Within r2SCAN, La4Y3Mg (P4/mmm) is found to have a reflectance (450 nm) of 60 %, a reflectance (550 nm) of 59 %, a reflectance (633 nm) of 60 % and a reflectance (650 nm) of 60 %.